Simulation summary

Calculations on CdGa2P4Sn (I-4) with r2SCAN+rVV10 yield a shear modulus of 43 GPa and a Young's modulus of 108 GPa.
Calculations on BaCaAu4 (P6/mmm) with Eliashberg theory (on r2SCAN's linear response, with PBEsol's spin-orbit correction) yield a Sommerfeld coefficient γ in r2SCAN, with any correction for spin-orbit coupling of 6.04 mJ/(mol K²), a superconducting temperature by anisotropic Eliashberg theory in r2SCAN, with any correction for spin-orbit coupling of 0.4 K, an electron-phonon coupling λ of 0.41, a superconducting temperature by isotropic Eliashberg theory of 0.0 K, a product of λ and the phonons' mean square energy in r2SCAN, with any correction for spin-orbit coupling of 23 meV² and a logarithmic mean energy of the phonons that couple in r2SCAN, with any correction for spin-orbit coupling of 5.0 meV.
Calculations on the Al4Ge2Mn3 (001) surface (C2) with DFT (r2SCAN) yield a work function of 4.1 eV.
With r2SCAN+D4, we obtain for AuSbSe (Pca21) a bulk modulus of 35 GPa.
Calculations on Ca2Th3BAs3 (P63/mcm) with DFT (r2SCAN) yield a Young's modulus of 96 GPa.
With DFT (r2SCAN), we obtain for Cu2Si2As3P (Pmn21) (wavelength: 633, thickness: 10) a yellowness b* of -7, a chroma C* of 7, a share of sunlight that a flat surface absorbs of 61 %, a transmittance of daylight through a film 10 nm thick of 57 %, a width of the hyperbolic range of photon energy of 0.00 eV and a contrast of the reflectance between polarisations at 633 nm of 7 points.
With DFT (r2SCAN), we obtain for LaSb4Y3 (Pm-3m) a bulk modulus of 61 GPa.
Calculations on Co6GaNi9 (P-6m2) with DFT (r2SCAN) yield a net magnetic moment of 1.1 μB/atom.
With hybrid DFT (HSE06), we obtain for Cu3FeLu2O6 (C2/m) (temperature: 300, grain: 50) a share of the heat-carrying phonons' scattering that is by four-phonon collisions at 300 K by the Boltzmann equation in HSE06 of 13.3 %, a free path beyond which half of the heat is carried at 300 K by the Boltzmann equation in HSE06 of 204.9 nm and a share of the lattice thermal conductivity in HSE06 at 300 K that is left in grains of 50 nm of 32 %.
With DFT (r2SCAN), we obtain for Cs4CdGa12Sb6P4 (R-3) a shear modulus of 36 GPa and a Young's modulus of 86 GPa.
Calculations on BaCsO6WY (F-43m) with DFT (r2SCAN) yield a shear modulus of 76 GPa and a Young's modulus of 194 GPa.
With HSE06+D3, we obtain for MgSnSb2 (I-42d) a computed band gap of 1.2 eV.
Calculations on the B5O26P7Pt (17-1) surface (P2) with DFT (r2SCAN) (remark: may be polar) yield a surface energy of 1.0 J/m2.
With Boltzmann equation in the hybrid HSE06, we obtain for CrN4Zn3 (Pmn21) a share of the lattice thermal conductivity that is tunnelling between modes at 300 K by the Boltzmann equation in HSE06 of 0.97 %, a ratio of the best direction's lattice thermal conductivity to the worst's at 300 K by the Boltzmann equation in HSE06 of 1.13, a lattice thermal conductivity in its worst direction at 300 K by the Boltzmann equation in HSE06 of 25.16 W/(m K), a mean width of the phonons, as a share of their frequency, at 300 K by the Boltzmann equation in HSE06 of 1.91 % and a mean lattice thermal conductivity in HSE06 at 300 K of 26.6 W/(m K).
Calculations on Ga2Nb4O13 (C2/m) with DFT (r2SCAN) (remark: without LO-TO splitting) yield a highest zone-center phonon frequency of 1000 cm-1.
With r2SCAN+rVV10, we obtain for Sc2Se4Sr (P2/m) a bulk modulus of 50 GPa.